First-principles data

| Formula | Case | Method | Remark | Result |
|---|---|---|---|---|
| an O vacancy near the interface of amorphous Al2O3 on amorphous InGaZn4O7 | 6.7 Å into the amorphous InGaZn4O7 from interface 2, at a site bonded to 1 Ga + 1 In + 1 Zn | HISS | one site in one model; a metastable level in HSE06; the glass itself may hold the carrier; not converged with the cell's size; a lower structure may be missing; the same calculation in HSE06 missed its lab check | transition level above valence band of amorphous InGaZn4O7 (+2/+1) 2.69 eV |
| 2 H added to a Zn vacancy near the interface of a-HfO2 deposited on a-InGaZn4O7 | 2.2 Å from interface 1 on the amorphous InGaZn4O7 side | r²SCAN | one site in one model; a metastable level in HSE06; the glass itself may hold the carrier; the passivant doesn't stay bonded at the defect; the defect moves or rebonds away from this site; includes a wider rearrangement of the stack; the same calculation in HSE06 missed its lab check | transition level above valence band of amorphous InGaZn4O7 (+3/+2) 0.62 eV; transition level above valence band of amorphous InGaZn4O7 (+2/0) 0.43 eV |